{"formula": "TaNb6Mo2", "sg": "C2/m", "xc": "DFT (r2SCAN)", "interband contribution to ε_2 at 3 eV": 20, "interband contribution to ε_2 at 5 eV": 20}
{"formula": "Au4Ba3Ge4", "sg": "Immm", "xc": "DFT (r2SCAN)", "elastic constant C11 [GPa]": 106, "elastic constant C12 [GPa]": 38.5, "elastic constant C13 [GPa]": 44.3, "elastic constant C22 [GPa]": 80.1, "elastic constant C23 [GPa]": 48.3, "elastic constant C33 [GPa]": 102}
{"formula": "Gd3Si6N11", "sg": "P4bm", "xc": "DFT (r2SCAN)", "gadolinium 5d occupation number per atom": 1.3, "occupied Gd 5d band centre relative to the VBM [eV]": -2.76, "gadolinium 4f occupation number per atom": 7.1, "occupied Gd 4f band centre relative to the VBM [eV]": -3.93, "silicon 3p occupation number per atom": 1.1, "occupied Si 3p band centre relative to the VBM [eV]": -5.00}
{"formula": "Ir4Y3P4", "sg": "Immm", "xc": "DFT (r2SCAN)", "absorptive part ε_2 of the interband dielectric function averaged from 800 to 2500 nm": 21}
{"formula": "monoclinic Co2NiSe4", "xc": "DFT (r2SCAN)", "principal EFG component V_zz at the Ni site [×10²¹ V/m²]": -2.24, "Ni quadrupolar asymmetry parameter η_Q": 0.43, "absolute value of eQV_zz/h at the nickel nucleus [MHz]": 8.77, "highest NQR transition frequency for Ni [MHz]": 4.52, "principal EFG component V_zz at the Co site [×10²¹ V/m²]": 1.35, "Co quadrupolar asymmetry parameter η_Q": 0.55}
{"formula": "Li2O2", "sg": "R3m", "xc": "DFT (r2SCAN)", "formation energy per atom [eV/atom]": -1.45, "experiment": "Li2O2 (P63/mmc): formation enthalpy -634.3 kJ/mol (298.15 K)"}
{"formula": "Rh5V2Ge", "sg": "Pbam", "xc": "DFT (r2SCAN)", "principal EFG component V_zz at the V site [×10²¹ V/m²]": 0.34, "V quadrupolar asymmetry parameter η_Q": 0.93, "absolute value of eQV_zz/h at the vanadium nucleus [MHz]": 0.433, "highest NQR transition frequency for V [MHz]": 0.084, "principal EFG component V_zz at the Ge site [×10²¹ V/m²]": 6.91, "Ge quadrupolar asymmetry parameter η_Q": 0.28}
{"formula": "Ag7SbTe6", "sg": "R3", "xc": "r2SCAN+rVV10", "principal EFG component V_zz at the Sb site [×10²¹ V/m²]": 0.89, "Sb quadrupolar asymmetry parameter η_Q": 0.00, "absolute value of eQV_zz/h at the antimony nucleus [MHz]": 11.7, "highest NQR transition frequency for Sb [MHz]": 3.51}
{"formula": "Np2SrK2O7", "sg": "I4/mmm", "xc": "r2SCAN+U", "potassium 3p occupation number per atom": 6.0, "occupied K 3p band centre relative to the VBM [eV]": -13.83, "neptunium 6d occupation number per atom": 1.6, "occupied Np 6d band centre relative to the VBM [eV]": -4.41, "neptunium 5f occupation number per atom": 3.6, "occupied Np 5f band centre relative to the VBM [eV]": -2.05}
{"formula": "C14H18ClNO3", "sg": "P-1", "xc": "r2SCAN+rVV10", "absolute value of eQV_zz/h at the chlorine nucleus [MHz]": 68.1, "highest NQR transition frequency for Cl [MHz]": 34.1}
{"formula": "ZrMnNiAl5", "sg": "I4mm", "xc": "DFT (r2SCAN)", "μ_Zr [Bohr magnetons]": 0.06, "μ_Mn [Bohr magnetons]": 3.02, "μ_Ni [Bohr magnetons]": 0.20}
{"formula": "Ca2As2Te", "sg": "I4/mmm", "xc": "r2SCAN+rVV10", "interband contribution to ε_2 at 3 eV": 2.7, "interband contribution to ε_2 at 5 eV": 11}
{"formula": "Ni3Se8", "sg": "R-3", "xc": "DFT (r2SCAN)", "elastic constant C15 [GPa]": -0.8}
{"formula": "IrPt2Ag", "sg": "R-3m", "xc": "DFT (r2SCAN)", "density of states at the Fermi level [per eV per atom]": 0.78}
{"formula": "Zn2Ir", "sg": "I4/mmm", "xc": "DFT (r2SCAN)", "intensity reflection coefficient at 450 nm [%]": 47, "intensity reflection coefficient at 550 nm [%]": 48, "intensity reflection coefficient at 633 nm [%]": 55, "intensity reflection coefficient at 650 nm [%]": 56}
{"formula": "Ag3Cd2Cl8", "sg": "C2/m", "xc": "r2SCAN+rVV10", "electron effective mass m_n* (density of states) [m₀]": 11, "N_C (300 K) [cm^-3]": 9.5e+20, "energy of the next same-spin conduction band above the lowest conduction band [eV]": 2.30, "effective mass (holes) [m₀]": 3.2, "density-of-states mass m_d* for holes [m₀]": 4.5, "effective density of states at the valence band edge at room temperature [cm^-3]": 2.4e+20}